At the r2SCAN+rVV10 level, methanesulfonic acid adsorbed on non-crystalline Si<sub>3</sub>N<sub>4</sub> with 4.3 surface NH<sub>2</sub> and 4.3 surface NH per square nanometer (supercell area of 1.16 nm²) (remark: one patch of a glass that a learned potential made; the slab has a lower form) shows a shortest H–N distance between the molecule and the surface (H in the molecule, N in the surface) of 1.52 Å, a shortest O–H distance between the molecule and the surface (O in the molecule, H in the surface) of 2.10 Å, a maximum O-H bond elongation upon adsorption of 11 % and a Bader net charge of the adsorbate of -0.13 e.